DFT results

Task: estimate the r2SCAN+U result for IrPdNiO$_{6}$ (space group P$\bar{3}$1c, No. 163).
Answer: sizes of spin moments (with spin-orbit coupling, Ni) 1.63 μB, sizes of spin moments (with spin-orbit coupling, Ir) 0.91 μB, sizes of spin moments (with spin-orbit coupling, O) 0.17 μB and net spin moment (with spin-orbit coupling) 0.80 μB per formula unit

Task: estimate the r2SCAN+rVV10 result for UPmRb$_{2}$Te$_{4}$ (space group P2/m, No. 10).
Answer: net moment without 4f moments 3 μB per formula unit and magnetisation without 4f moments 0.11 T

Q: What does r2SCAN+U+rVV10 give for CrF$_{4}$ (space group P2$_{1}$/c, No. 14)?
A: The electron mass within layers is 14 m_e, the electron density of states mass is 4.8 m_e, the effective density of conduction states at 300 K is 2.6e+20 per cm³, the distance to the next conduction band of its spin is 0.04 eV, the distance to the conduction bottom of the other spin is 1.53 eV and the hole mass is 18 m_e.

Task: estimate the DFT-r2SCAN result for InPd$_{4}$Sc$_{5}$ (space group P4/mmm, No. 123).
Answer: interband ε2 (0.5 eV) 33, interband ε2 (0.75 eV) 20, interband ε2 (1 eV) 19, interband ε2 (1.25 eV) 15, interband ε2 (1.5 eV) 11 and interband ε2 (2 eV) 8.8

Q: What does DFT-r2SCAN give for LaSbS$_{3}$ (space group Pnma, No. 62)?
A: The field gradient Vzz (La) is -8.34 ×10²¹ V/m², the field gradient's asymmetry (La) is 0.29, the quadrupole coupling size (La) is 41.6 MHz, the highest NQR line (La) is 8.83 MHz, the field gradient Vzz (Sb) is -24.7 ×10²¹ V/m² and the field gradient's asymmetry (Sb) is 0.11.

Q: What does r2SCAN+rVV10 give for La$_{4}$SiBi$_{2}$ (space group I$\bar{4}$2d, No. 122) (remark: metallic, and in good metals electrons carry most of the heat)?
A: The bulk over shear modulus is 1.74, the longitudinal sound speed is 3.46 km/s, the transverse sound speed is 1.97 km/s, the mean sound speed is 2.19 km/s, the Debye temperature is 205 K and the minimum lattice thermal conductivity is 0.41 W/(m K).

Task: estimate the r2SCAN+rVV10 result for SbF3 (space group Imm2).
Answer: nearest neighbours (Sb–F) 1.94 Å

Task: estimate the DFT-r2SCAN result for Zn$_{3}$PdZr$_{2}$ (space group Fmmm, No. 69).
Answer: colour CIELAB (L*) 83, colour CIELAB (a*) 1, colour CIELAB (b*) 5 and colour CIELAB (C*) 5

Task: estimate the r2SCAN+U result for Rb4U3PuO12 (space group C2/m).
Answer: energy above hull 29 meV/atom and density 7.57 g/cm³

Task: estimate the r2SCAN+rVV10 result for PuY$_{2}$Na$_{3}$Te$_{6}$ (space group C2/m, No. 12).
Answer: electron density of states mass 12 m_e, effective density of conduction states at 300 K 1e+21 per cm³, distance to the next conduction band of its spin 0.00 eV, hole mass 1.3 m_e, hole density of states mass 1.3 m_e and effective density of valence states at 300 K 3.8e+19 per cm³

Q: What does r2SCAN+rVV10 give for Sn$_{4}$PTe$_{2}$Se (space group P2/m, No. 10)?
A: The field gradient Vzz (P) is -1.04 ×10²¹ V/m², the field gradient's asymmetry (P) is 0.23, the field gradient Vzz (Se) is -4.70 ×10²¹ V/m² and the field gradient's asymmetry (Se) is 0.53.

Q: What does DFT-r2SCAN give for CeSrK$_{2}$F$_{8}$ (space group I$\bar{4}$m2, No. 119)?
A: The field gradient Vzz (Sr) is -1.16 ×10²¹ V/m², the field gradient's asymmetry (Sr) is 0.00, the quadrupole coupling size (Sr) is 8.58 MHz, the highest NQR line (Sr) is 1.43 MHz, the field gradient Vzz (Ce) is -0.88 ×10²¹ V/m² and the field gradient's asymmetry (Ce) is 0.00.

Task: estimate the DFT-r2SCAN result for MgSiAsP (space group I212121).
Answer: mean Bader basin volume (Mg) 7.0 Å³, mean Bader basin volume (Si) 10.8 Å³, mean Bader basin volume (As) 35.8 Å³ and mean Bader basin volume (P) 34.6 Å³

Task: estimate the DFT-r2SCAN result for SnAlV$_{4}$ (space group P4/mmm, No. 123).
Answer: largest spin moment within a sphere 1.49 μB

Q: What does DFT-r2SCAN give for Al$_{6}$ZrHf (space group I4mm, No. 107)?
A: The elastic constant (C11) is 223 GPa, the elastic constant (C12) is 70.7 GPa, the elastic constant (C13) is 50.8 GPa, the elastic constant (C33) is 219 GPa, the elastic constant (C44) is 91.9 GPa and the elastic constant (C66) is 111 GPa.

Task: estimate the r2SCAN+U result for V$_{2}$O$_{3}$ (space group P$\bar{1}$, No. 2).
Answer: nearest neighbours (V–O) 1.94 Å

Task: estimate the r2SCAN+rVV10 result for C2H2N10Rb2 (space group P21/c).
Answer: hole mass (at 2° from [101]) 7.4 m_e, hole mass (at 8° from [10−1]) 32 m_e and hole mass (along b) 44 m_e

Q: What does DFT-r2SCAN give for Ni$_{2}$ZrY (space group Amm2, No. 38)?
A: The permittivity at 633 nm (ε1) is -1.3 and the permittivity at 633 nm (ε2) is 20.

Task: estimate the DFT-r2SCAN result for CeSrSiO$_{5}$ (space group C2/c, No. 15).
Answer: energy of formation -3.34 eV per atom

Task: estimate the DFT-r2SCAN result for Li2IrO4 (space group C2/m).
Answer: sizes of spin moments (with spin-orbit coupling, Ir) 0.34 μB

Q: What does DFT-r2SCAN give for Nb$_{2}$CuTe$_{4}$ (space group C2/m, No. 12)?
A: The interband ε2 (3 eV) is 13 and the interband ε2 (5 eV) is 12.

Q: What does DFT-r2SCAN give for YRu6P4 (space group P-6m2)?
A: The states at the Fermi level per eV per atom of its element (Y 4d) is 0.23, the states at the Fermi level per eV per atom of its element (Ru 4d) is 0.52 and the states at the Fermi level per eV per atom of its element (P 3p) is 0.13.

Task: estimate the DFT-r2SCAN result for Bi$_{2}$AgF$_{11}$ (space group Ibam, No. 72).
Answer: colour CIELAB (L*) 49, colour CIELAB (a*) -3, colour CIELAB (b*) -7 and colour CIELAB (C*) 8

Q: What does DFT-r2SCAN give for Zn$_{13}$Au (space group C2/m, No. 12)?
A: The electrons per atom (filled shells, Au 5d) is 9.7, the band centre from the Fermi level (filled shells, Au 5d) is -6.28 eV, the electrons per atom (filled shells, Zn 3d) is 10 and the band centre from the Fermi level (filled shells, Zn 3d) is -8.20 eV.